[HSE06 on r2SCAN geometries] low-density a-InGaZnO4 model with ρ = 5.53 g·cm⁻³, Zn atom (neighbours O at 1.91, 1.92 and 2.01 Å; H at 1.77 Å; nearest metal Zn at 3.13 Å; 1.77 Å from the defect) at an O vacancy holding two H (charge +1; as two H on metals; the missing O was bonded to 1 Ga and 2 Zn; nearest metals Zn at 1.8 Å, Ga at 2.2 Å, Zn at 2.5 Å, Zn at 3.3 Å and Ga at 3.7 Å) (remark: a learned potential made the glass; the structure isn't a minimum in HSE06; the isotropic part lacks core polarization; this form is never the stable one in HSE06): isotropic ⁶⁷Zn hyperfine coupling = -44.0 MHz, principal ⁶⁷Zn hyperfine value (smallest in size) = -29.9 MHz, principal ⁶⁷Zn hyperfine value (middle in size) = -46.0 MHz, principal ⁶⁷Zn hyperfine value (largest in size) = -56.1 MHz
[r2SCAN] amorphous Ga-Zn oxide (Ga:Zn = 1:1), Zn atom (neighbours O at 1.95, 1.99 and 2.05 Å; nearest metal Ga at 2.67 Å; 1.63 Å from the defect) with the most spin in its sphere at an O vacancy (charge +1; the missing O was bonded to 1 Ga and 2 Zn; nearest metals Ga at 1.6 Å, Zn at 1.6 Å, Zn at 2.5 Å, Ga at 3.3 Å and Ga at 3.3 Å) (remark: not checked against measurements; a learned potential made the glass; the isotropic part lacks core polarization; this form is never the stable one in HSE06): isotropic ⁶⁷Zn hyperfine coupling = 379 MHz, principal ⁶⁷Zn hyperfine value (smallest in size) = 367 MHz, principal ⁶⁷Zn hyperfine value (middle in size) = 369 MHz, principal ⁶⁷Zn hyperfine value (largest in size) = 402 MHz
[LAK on r2SCAN geometries] amorphous In-Ga-Zn oxide (In:Ga:Zn = 1:3:6), Zn atom (neighbours O at 1.94, 1.94, 2.02 and 2.27 Å; nearest metal Ga at 3.01 Å; 4.87 Å from the defect) at an O vacancy (charge +1; the missing O was bonded to 1 Ga and 2 Zn; nearest metals Zn at 1.6 Å, Ga at 1.8 Å, Zn at 2.4 Å, Zn at 2.6 Å and Ga at 2.8 Å) (remark: not checked against measurements; a learned potential made the glass; the isotropic part lacks core polarization; this form is never the stable one in HSE06): isotropic ⁶⁷Zn hyperfine coupling = 7.6 MHz, principal ⁶⁷Zn hyperfine value (smallest in size) = 6.4 MHz, principal ⁶⁷Zn hyperfine value (middle in size) = 7.4 MHz, principal ⁶⁷Zn hyperfine value (largest in size) = 8.9 MHz